Computed values

Formula  Space group  Case  Method  Remark  Theoretical minimum direct energy gap [eV]  measured
Cs2SiP2  Ibam  on the lattice of Cs2GeP2  DD-r2SCANH+SOC  -  2.986  -
CaGeMg  P4/nmm  -  SCAN  -  0.332  -
Al2As3In2Sb  R3m  uniaxially strained by +1% along [1-100]  LAK  -  0.217  -
AgCsLi2S4Sn2  Cm  at the lattice parameters of CsKLi2Sn2S4  PBE0  -  2.753  -
As2In4PSb  I-4  -  r2SCANh  -  0.574  -
Br2HgI2Zr2  C2/m  -  r2SCAN+rVV10  -  0.691  -
Br6GeRbSc  P312  -  DD-RSH-CAM  -  5.424  -
aluminum oxide  P63/mmc  pressurized to 4 GPa  DFT-HSE06  -  6.350  Al2O3 (corundum, R-3c) at ambient pressure: band gap 9.1 eV (300 K, normal-incidence specular reflectance)
Br3ClGeNa2  Immm  -  DFT-HSE06  -  1.673  -
potassium lutetium sulfide  R-3m  -  SOGGA  -  2.927  -
Cd3PbS4  Cm  (100)-plane biaxial strain: +2%  DFT-r2SCAN  -  2.206  -
RuAl2  Fddd  -  WC  doubtful: the gap is so narrow that the bands may be crossed or inverted  1.224  -
Ag2Ba2F2SeTe  P4mm  (100)-plane biaxial strain: -1.5%  DD-RSH-CAM  -  2.825  -
In2MgO6Si  R-3  -  DFT-r2SCAN  -  2.864  -
BrHIn  Immm  -  DFT-PBEsol  -  1.566  -
AlBiHNa  P63mc  -  GW (G₀W₀@HSE06)  -  1.922  -
Al2MgS2SeTe  P1  -  DFT (LDA)  -  2.267  -
LaO3Y  R32  -  DD-RSH-CAM  -  6.966  -
BeZn5SSe5  Pm  at 1.5 GPa  r2SCAN+D3(BJ)  -  2.273  -
yttrium(III) selenide  C2/c  at the lattice parameters of Sc2Se3  evGW0@r2SCAN  -  1.689  -
δ-gallium(III) oxide  -  pressurized to 3 GPa  DFT (LDA)  -  2.785  Ga2O3 (β, C2/m) at ambient pressure: smallest direct gap 4.9 eV (ARPES)
Al3InSb4  P3m1  -  HISS  -  1.508  -
CsH  P63/mmc  -  MN15-L  -  1.781  CsH (Fm-3m): band gap 4.4 eV (at zero pressure)
Ag2SnTe4Zn  I-42m  -  r2SCAN50  -  2.463  -
SrZrSO6  P312  -  HSE12s  -  4.360  -
B2GeMgO6  R-3  -  DFT-HSE06  -  6.741  -
Cu2HgGeSSe3  Cm  at 2 GPa  DFT-HSE06  -  0.752  -
Cd4MgS4Se  R3m  (11-20)-plane biaxial strain: +0.8%  DSH  -  2.295  -
Cd2MgO4Zn  P3m1  -  Hartree-Fock  -  9.288  -
tungsten hexachloride  R-3  -  TASK  -  2.450  -
silver aluminum telluride  I-42d  -  DFT-HSE06  -  2.074  band gap 2.27 eV
Al2SSe2  Cc  biaxially strained by +2% in the (010) plane, cell otherwise fixed  DFT-PBEsol  -  2.420  -